DFT results

low-cristobalite SiO$_2$ (101) facet terminated by single silanols at 4.9/nm², C atom (in C10H26HfN3; bonded to 2 H, N and C; one of 5 alike) of the adsorbed product of the step O-Hf(NEt2)3* → O-Hf(NHEt)(NEt2)2* + CH2=CH2 (earlier: Hf(NEt2)4 binds at O-H and loses NEt2 as HNEt2), surface coverage 0.61 nm⁻²
functional: PBEsol ΔSCF on r2SCAN+rVV10 geometries
remark: not checked against measurements; the product may have lower forms
core-level C 1s binding-energy shift (relative to C bonded to 2 H, N and C in gaseous Hf(NEt2)4): 0.13 eV

a-InGaZnO$_4$ at a low density of 5.53 g/cm³, Ga atom (bonded to 4 O; 3.95 Å from the defect) at an O vacancy (charge +2; the missing O was bonded to 1 Ga and 3 Zn; nearest metals Ga at 2.3 Å, Zn at 2.6 Å, Zn at 3.1 Å, Zn at 3.5 Å and Ga at 3.6 Å)
functional: r²SCAN
remark: such values missed their lab check; a learned potential made the glass
⁷¹Ga quadrupole coupling constant (C_Q): 26.5 MHz
EFG tensor asymmetry: 0.24